With HSE06+D3, we obtain for C<sub>12</sub>H<sub>9</sub>NOS<sub>2</sub> (P2<sub>1</sub>/c) (at 1 GPa) a longest N bond length in the first coordination shell of 1.438 Å and a relative change in volume ΔV/V<sub>0</sub> of -7.322 %.
With HSE06+D3, we obtain for CClN (Pmmn) (at 3 GPa) a longest N bond length in the first coordination shell of 1.156 Å and a relative change in volume ΔV/V<sub>0</sub> of -21.17 %.
Calculations on CBrN (Pmmn) (+0.8% biaxial strain in the (010) plane) with HSE06+D3 yield a longest N bond length in the first coordination shell of 1.157 Å and a strain perpendicular to the (010) plane of -0.774 %.
Calculations on C<sub>16</sub>H<sub>8</sub>N<sub>2</sub> (P-1) (at 0.5 GPa) with HSE06+D3 yield a longest N bond length in the first coordination shell of 1.156 Å and a relative change in volume ΔV/V<sub>0</sub> of -4.196 %.
Calculations on C<sub>23</sub>H<sub>25</sub>NO<sub>4</sub> (P-1) (at 1 GPa) with HSE06+D3 yield a longest N bond length in the first coordination shell of 1.026 Å and a relative change in volume ΔV/V<sub>0</sub> of -7.031 %.
Calculations on C14H24N2NiO15P4 (C2/c) (-1% biaxial strain in the (001) plane) with r²SCAN+rVV10 yield a longest N bond length in the first coordination shell of 1.347 Å.
Calculations on HfMoWN3 (Imm2) (at 7.5 GPa) with r2SCAN yield a longest N bond length in the first coordination shell of 2.113 Å and a relative change in volume ΔV/V<sub>0</sub> of -2.561 %.
With r²SCAN+D3(BJ), we obtain for C6H7N3O3 (P21/c) (+0.8% biaxial strain in the (001) plane) a longest N bond length in the first coordination shell of 1.038 Å and a strain perpendicular to the (001) plane of -0.692 %.
With rev-vdW-DF2, we obtain for N (P-1) a longest N bond length in the first coordination shell of 1.111 Å.
With HSE06+D3, we obtain for C<sub>14</sub>H<sub>8</sub>N<sub>2</sub>Se<sub>3</sub> (Pca2<sub>1</sub>) (at 2 GPa) a longest N bond length in the first coordination shell of 1.324 Å and a relative change in volume ΔV/V<sub>0</sub> of -12.06 %.
Calculations on Zn<sub>2</sub>Ba<sub>4</sub>PNAs<sub>2</sub> (Pm) (under biaxial strain of -1.5% in the (001) plane) with r2SCAN yield a longest N bond length in the first coordination shell of 1.918 Å and a strain perpendicular to the (001) plane of 1.381 %.
With r²SCAN+D3(BJ), we obtain for C<sub>12</sub>H<sub>16</sub>CdN<sub>2</sub>S<sub>8</sub> (C2/m) (under biaxial strain of -1.6% in the (010) plane) a longest N bond length in the first coordination shell of 1.341 Å and a strain perpendicular to the (010) plane of 2.315 %.
With r2SCAN, we obtain for Al<sub>2</sub>Ga<sub>3</sub>InN<sub>6</sub> (C222) a longest N bond length in the first coordination shell of 2.116 Å.
With HSE06, we obtain for Th4N2Bi2SO (C222) (+0.5% biaxial strain in the (100) plane) a longest N bond length in the first coordination shell of 2.467 Å and a strain perpendicular to the (100) plane of -0.285 %.
With r²SCAN+D3(BJ), we obtain for In<sub>3</sub>B<sub>3</sub>N<sub>4</sub>P<sub>2</sub> (Amm2) (at 10 GPa) a longest N bond length in the first coordination shell of 1.578 Å and a relative change in volume ΔV/V<sub>0</sub> of -15.81 %.
With r2SCAN, we obtain for Ti<sub>8</sub>C<sub>2</sub>N<sub>3</sub> (C2/m) (under biaxial strain of +1.5% in the (001) plane) a longest N bond length in the first coordination shell of 2.118 Å and a strain perpendicular to the (001) plane of -0.913 %.
Calculations on C14H14Cl2HgN2O (P-1) with HSE06+D3 yield a longest N bond length in the first coordination shell of 1.402 Å.
Calculations on C<sub>8</sub>H<sub>4</sub>N<sub>2</sub>Se<sub>2</sub> (P2<sub>1</sub>/c) (at 1 GPa) with HSE06+D3 yield a longest N bond length in the first coordination shell of 1.382 Å and a relative change in volume ΔV/V<sub>0</sub> of -7.472 %.
With HSE06+D3, we obtain for C<sub>2</sub>H<sub>9</sub>N<sub>4</sub>O<sub>4</sub>P (Cc) (at 1 GPa) a longest N bond length in the first coordination shell of 1.034 Å and a relative change in volume ΔV/V<sub>0</sub> of -4.787 %.
Calculations on ordered Si<sub>0.5</sub>Ge<sub>1.5</sub>N<sub>2</sub>O (P1) (under biaxial strain of +4.5% in the (001) plane) with HSE06 yield a longest N bond length in the first coordination shell of 1.871 Å and a strain perpendicular to the (001) plane of -2.890 %.
With r²SCAN+D3(BJ), we obtain for C<sub>3</sub>H<sub>6</sub>N<sub>8</sub> (P-1) a longest N bond length in the first coordination shell of 1.420 Å.
Calculations on ZrTi7N4 (Amm2) (+2.4% uniaxial strain along [100]) with r2SCAN yield a longest N bond length in the first coordination shell of 2.227 Å and an average lateral strain of -0.519 %.
Calculations on C<sub>6</sub>H<sub>12</sub>N<sub>2</sub>O<sub>4</sub> (P-1) with HSE06+D3 yield a longest N bond length in the first coordination shell of 1.053 Å.
Calculations on C<sub>5</sub>H<sub>11</sub>NO<sub>2</sub> (P2<sub>1</sub>/c) (at 4 GPa) with r²SCAN+D3(BJ) yield a longest N bond length in the first coordination shell of 1.017 Å and a relative change in volume ΔV/V<sub>0</sub> of -17.27 %.